Within hybrid DFT (HSE06), a F-on-Se substitution in ordered Mg₀.₁₂₅Zn₀.₈₇₅Se (space group F-43m) (ordered-alloy host, Wyckoff position 16e, coordinated by 3 Zn and 1 Mg (mean bond length 2.47 Å), elemental reservoirs) (remark: not checked against measurements) is found to have a ΔHf (EF = E_VBM + Eg/2) of -1.85 eV, a most stable charge state with the Fermi level at midgap of 1 e, an E_f(q = +1, EF = E_VBM) of -3.10 eV and an E_f(q = -1, EF = E_VBM) of 1.26 eV.
Within rev-vdW-DF2 with HSE06 band edges, a Ca-on-Zn substitution in ordered ZnSe₀.₂₅S₀.₇₅ (space group P-43m) (ordered structure, atoms exchanged with the bulk elements) (remark: not checked against measurements) is found to have a ΔHf (EF = E_VBM + Eg/2) of -1.50 eV and a most stable charge state with the Fermi level at midgap of 0.00 e.
A Pt interstitial in luzonite-type Ga₀.₇₅Al₀.₂₅As (ordered structure, atoms exchanged with the bulk elements) was studied in hybrid DFT (HSE06) (remark: a lower state may be missing; a hybrid suits this metal reservoir poorly; not checked against measurements), where its ΔHf (EF = E_VBM + Eg/2) equals 1.42 eV, its most stable charge state with the Fermi level at midgap equals 0.00 e, its E_f(q = +1, EF = E_VBM) equals 1.18 eV and its E_f(q = 0, EF = E_VBM) equals 1.42 eV.
A Fe-on-Ti substitution in ordered PbZr₀.₅Ti₀.₅O₃ (space group R3m) (Δμi = 0 for all elements, relative to the elemental phases) was studied in r²SCAN with HSE06 band edges (remark: not checked against measurements), where its ΔHf (EF = E_VBM + Eg/2) equals 5.45 eV and its most stable charge state with the Fermi level at midgap equals -1 e.
A Sr-on-Al substitution in ordered Ga₀.₇₅Al₀.₂₅P (space group P-43m) (ordered structure, atoms exchanged with the bulk elements) was studied in hybrid DFT (HSE06) (remark: not checked against measurements), where its ΔHf (EF = E_VBM + Eg/2) equals 2.24 eV, its most stable charge state with the Fermi level at midgap equals -1 e, its E_f(q = +1, EF = E_VBM) equals 2.67 eV, its E_f(q = 0, EF = E_VBM) equals 2.72 eV and its E_f(q = -1, EF = E_VBM) equals 3.39 eV.
Within hybrid DFT (HSE06), a Mg-on-Sb substitution in orthorhombic Sb₂S₃ (Wyckoff position 4c, 6-fold coordinated by S, mean distance 2.84 Å, elemental reservoirs) (remark: not checked against measurements) is found to have a ΔHf (EF = E_VBM + Eg/2) of -2.08 eV, a most stable charge state with the Fermi level at midgap of -1 e, an E_f(q = +1, EF = E_VBM) of -2.24 eV and an E_f(q = -1, EF = E_VBM) of -1.16 eV.
Within r²SCAN+rVV10 with HSE06 band edges, a Ru-on-Al substitution in ordered AlSb₀.₅As₀.₅ (space group P-4m2) (ordered structure, atoms exchanged with the bulk elements) (remark: not checked against measurements) is found to have a ΔHf (EF = E_VBM + Eg/2) of 2.49 eV and a most stable charge state with the Fermi level at midgap of 0.00 e.
Within hybrid DFT (HSE06), an I-on-Te substitution in ordered Mg₀.₇₅Cd₀.₂₅Te (space group P-43m) (ordered structure, atoms exchanged with the bulk elements) (remark: not checked against measurements) is found to have a ΔHf (EF = E_VBM + Eg/2) of 0.19 eV, a most stable charge state with the Fermi level at midgap of 1 e, an E_f(q = +1, EF = E_VBM) of -1.19 eV and an E_f(q = -1, EF = E_VBM) of 4.07 eV.
Within r²SCAN with HSE06 band edges, a Pd-on-Si substitution in hafnon (HfSiO₄) (Δμi = 0 for all elements, relative to the elemental phases) (remark: not converged with the cell's size; not checked against measurements) is found to have a ΔHf (EF = E_VBM + Eg/2) of 10.23 eV and a most stable charge state with the Fermi level at midgap of -1 e.
Within rev-vdW-DF2 with HSE06 band edges, a Ga-on-La substitution in A-La₂O₃ (Δμi = 0 for all elements, relative to the elemental phases) (remark: not checked against measurements) is found to have a ΔHf (EF = E_VBM + Eg/2) of 4.69 eV and a most stable charge state with the Fermi level at midgap of 0.00 e.
Interstitial N in InAl3P4 (space group P-43m) (an ordered alloy, with the pure elements as reservoirs) was studied in r²SCAN with HSE06 band edges (remark: a lower state may be missing; not checked against measurements), where its ΔHf (EF = E_VBM + Eg/2) equals 1.75 eV and its most stable charge state with the Fermi level at midgap equals 0.00 e.
A Re-on-Ga substitution in ordered Ga₀.₁₂₅Al₀.₈₇₅N (space group Cm) (ordered structure, atoms exchanged with the bulk elements) was studied in hybrid DFT (HSE06) (remark: a hybrid suits this metal reservoir poorly; not checked against measurements), where its ΔHf (EF = E_VBM + Eg/2) equals 4.58 eV, its most stable charge state with the Fermi level at midgap equals 1 e, its E_f(q = +4, EF = E_VBM) equals -0.85 eV, its E_f(q = +3, EF = E_VBM) equals -0.82 eV, its E_f(q = +2, EF = E_VBM) equals -0.29 eV and its E_f(q = +1, EF = E_VBM) equals 1.97 eV.
Within rev-vdW-DF2 with HSE06 band edges, Ru on Ga's site in GaAl3P4 (space group P-43m) (an ordered alloy, with the pure elements as reservoirs) (remark: not checked against measurements) is found to have a ΔHf (EF = E_VBM + Eg/2) of 2.39 eV and a most stable charge state with the Fermi level at midgap of 0.00 e.
Within r²SCAN+rVV10 with HSE06 band edges, interstitial Ag in γ-InSe (space group R3m) (with the pure elements as reservoirs) (remark: a lower state may be missing; not checked against measurements) is found to have a ΔHf (EF = E_VBM + Eg/2) of 0.79 eV and a most stable charge state with the Fermi level at midgap of 1 e.
Within r²SCAN with HSE06 band edges, an Au-on-Ti substitution in tetragonal PbTiO₃ (space group P4mm) (Δμi = 0 for all elements, relative to the elemental phases) (remark: not checked against measurements) is found to have a ΔHf (EF = E_VBM + Eg/2) of 9.63 eV and a most stable charge state with the Fermi level at midgap of -3 e.
Cd on Be's site in wurtzite BeO (space group P63mc) (with the pure elements as reservoirs) was studied in hybrid DFT (HSE06) (remark: not checked against measurements), where its ΔHf (EF = E_VBM + Eg/2) equals 6.66 eV, its most stable charge state with the Fermi level at midgap equals 0.00 e, its E_f(q = +1, EF = E_VBM) equals 6.36 eV, its E_f(q = 0, EF = E_VBM) equals 6.66 eV, its E_f(q = -1, EF = E_VBM) equals 14.73 eV and its E_f(q = -2, EF = E_VBM) equals 22.87 eV.
Within r²SCAN+rVV10 with HSE06 band edges, a Pb-on-Mo substitution in 2H-MoSe₂ (Δμi = 0 for all elements, relative to the elemental phases) (remark: not checked against measurements) is found to have a ΔHf (EF = E_VBM + Eg/2) of 5.17 eV and a most stable charge state with the Fermi level at midgap of -1 e.
A Pt-on-As substitution in alpha-As₂Te₃ (space group C2/m) (4i lattice site bonded to 6 Te, mean bond length 2.87 Å, formation energies referenced to the elements in their standard phases) was studied in r²SCAN+rVV10 with HSE06 band edges (remark: not checked against measurements), where its ΔHf (EF = E_VBM + Eg/2) equals -0.86 eV and its most stable charge state with the Fermi level at midgap equals 1 e.
Within r²SCAN with HSE06 band edges, interstitial Cu in Al8SbAs7 (space group F-43m) (an ordered alloy, with the pure elements as reservoirs) (remark: a lower state may be missing; not checked against measurements) is found to have a ΔHf (EF = E_VBM + Eg/2) of 1.24 eV and a most stable charge state with the Fermi level at midgap of 1 e.
Interstitial Pt in AlSb (space group F-43m) (with the pure elements as reservoirs) was studied in hybrid DFT (HSE06) (remark: a lower state may be missing; a hybrid suits this metal reservoir poorly; not checked against measurements), where its ΔHf (EF = E_VBM + Eg/2) equals 0.27 eV, its most stable charge state with the Fermi level at midgap equals 0.00 e, its E_f(q = 0, EF = E_VBM) equals 0.27 eV and its E_f(q = -2, EF = E_VBM) equals 3.24 eV.
A W-on-Ti substitution in rhombohedral BaTiO₃ (Δμi = 0 for all elements, relative to the elemental phases) was studied in r²SCAN with HSE06 band edges (remark: not checked against measurements), where its ΔHf (EF = E_VBM + Eg/2) equals 1.21 eV and its most stable charge state with the Fermi level at midgap equals 2 e.
Mo on C's site in Si2CN4 (space group Aea2) (with the pure elements as reservoirs) was studied in rev-vdW-DF2 with HSE06 band edges (remark: not converged with the cell's size; not checked against measurements), where its ΔHf (EF = E_VBM + Eg/2) equals 3.25 eV and its most stable charge state with the Fermi level at midgap equals -1 e.
Within rev-vdW-DF2 with HSE06 band edges, a C-on-Al substitution in ordered Ga₀.₈₇₅Al₀.₁₂₅As (space group F-43m) (ordered structure, atoms exchanged with the bulk elements) (remark: not checked against measurements) is found to have a ΔHf (EF = E_VBM + Eg/2) of 4.57 eV and a most stable charge state with the Fermi level at midgap of 1 e.
A Ti-on-Mg substitution in ordered Mg₀.₅Zn₀.₅Se (space group P-4m2) (ordered structure, atoms exchanged with the bulk elements) was studied in r²SCAN+rVV10 with HSE06 band edges (remark: not checked against measurements), where its ΔHf (EF = E_VBM + Eg/2) equals 0.88 eV and its most stable charge state with the Fermi level at midgap equals 1 e.